Simulation summary

Hf<sub>2</sub>N<sub>4</sub>Zr (Pnma, #62) was studied in r²SCAN, where its ρ<sub>calc</sub> equals 9.78 g/cm^3, its ΔE vs. competing phases equals -4 meV per atom and its E<sub>coh</sub> per atom equals 7.23 eV per atom.

CuS<sub>3</sub>Sb (R-3, #148) (temperature: 300) was studied in Boltzmann equation in the hybrid HSE06+D3, where its HSE06-BTE ⟨κ<sub>l</sub>⟩ at room temperature equals 11.06 W/(m K), its HSE06-BTE phonon thermal conductivity at room temperature, minimised over all directions equals 2.40 W/(m K), its HSE06 Boltzmann-transport lattice thermal conductivity anisotropy (highest/lowest direction) at room temperature equals 6.41, its mean ratio of phonon linewidth to phonon frequency at room temperature from the Boltzmann equation with HSE06 force constants equals 1.61 % and its ratio of coherences' conductivity κ<sub>C</sub> to total lattice thermal conductivity at room temperature (Boltzmann equation, HSE06) equals 1.12 %.